Computed values

| Crystal | Space group | Theory | Remark | Enthalpy of formation [eV/atom] |
|---|---|---|---|---|
| Ti₃Nb₃W₂Al₄ | I4/mmm | MACE-MPA-0 (machine-learned potential) | - | -0.2 |
| LuGaNb2O8 | Cm | vdW-DF-cx | doubtful: it includes the strain energy of another functional's geometry | -2.7 |
| InHgBi₂P₂ | Pm | DFT-LDA | - | 0.1 |
| In4Al3P4Sb3 | R3m | MS2 | doubtful: it includes the strain energy of another functional's geometry | -0.2 |
| Ti3Ta2NbC6 | P-3m1 | rSCAN | - | -0.9 |
| K₂H₂S | C2/c | GGA-PBEsol | - | -0.7 |
| Mo4WRu | P4/mmm | TPSS | - | 0.1 |
| Ti₂RhPtIn₂ | P6̄m2 | MS-PBEl | - | -0.6 |